Simulation summary

Formula & Space group & Case & Functional & Remark & Result \\
\hline
CsCuO2 & Cmcm & -0.75% biaxial strain in the (001) plane & PBEsol & without LO-TO splitting & highest zone-center phonon 658 cm⁻¹ \\
SnGeSTe & Cm & -1% uniaxial strain along [010] & PBE & - & volume 27.1 Å³ per atom \\
V₂S₃Se & P3m1, trigonal & - & PBE+D3(BJ) & - & formation energy -0.90 eV per atom \\
HfZrSnS₆ & P3m1, trigonal & biaxial ε∥ = -2%, (0001) plane & HSE06@PBE & - & computed smallest direct gap 2.368 eV \\
KScZr₂O₆ & Pmm2, orthorhombic & - & LDA & - & electron effective mass 2.73 electron masses \\
Fe₄Co₃Ni & Im3̄m, cubic & - & PBE & - & magnetic moment 2.10 μB per atom \\
Ir2Cu & I4/mcm & - & PBE & - & formation energy 0.41 eV per atom \\
Zr₃N₂ & R3̄c, rhombohedral & - & r2SCAN & - & volume 14.5 Å³ per atom \\
CaMg₂Fe₂O₅ & Cm, monoclinic & - & PBE+U & - & largest spin moment on one atom 3.710 μB \\
Cd₂Zn & I4/mmm, tetragonal & - & PET-OMAD-S (machine-learned potential) & without LO-TO splitting & highest zone-center phonon 129 cm⁻¹ \\
NiGe & P2₁3, cubic & - & PBE & - & density of states within about 0.2 eV of the Fermi level 0.426 states/eV per atom \\
HfWCSi & R3m, rhombohedral & biaxial ε∥ = -1.6%, (0001) plane & r2SCAN & - & volume 14.0 Å³ per atom \\
HfZrTiN₃ & Imm2, orthorhombic & biaxial ε∥ = -1.5%, (001) plane & PBEsol & - & volume 10.7 Å³ per atom \\
Ta₃CN₂ & Amm2, orthorhombic & - & MACE-MPA-0 (machine-learned potential) & - & volume 11.5 Å³ per atom \\
Cd₂Ta₃ & P4/mbm, tetragonal & - & LDA & - & formation energy 0.66 eV per atom \\
Zn₂STe & P3m1, trigonal & - & LDA & - & electron effective mass 0.11 electron masses \\